Computed values

| Formula | Space group | Case | Method | Workfunction [eV] |
|---|---|---|---|---|
| Ru2CuAl6(100) | C2/m, no. 12 | 4.2 Å film | DFT (PBEsol) | 3.68 |